Calculated properties

With HISS, we obtain for the Co_Hf defect in monoclinic hafnium(IV) oxide (net magnetization 3 μB (q = +2), 2 μB (q = +1), metastable geometry for q = +1) (remark: the same atoms are lower as another defect; the spin is unsure; the host itself traps this carrier about as well; this method missed its lab check) a (1+/2+) charge transition level above the VBM of 0.96 eV and a (1+/2+) charge transition level below the CBM of 5.61 eV.